SCAN run on trigonal Pb2SbI (P3m1, No. 156) finished: heat of formation = -0.3 eV/atom
PBE+D3 run on monoclinic BiSbSe3 (Cm, No. 8) finished: heat of formation = -0.3 eV/atom
rVV10 run on hexagonal TaZrS4 (P-6m2, No. 187) finished: heat of formation = -1.3 eV/atom
rev-vdW-DF2 run on MnFeSe2 (P-4m2) finished: heat of formation = -0.3 eV/atom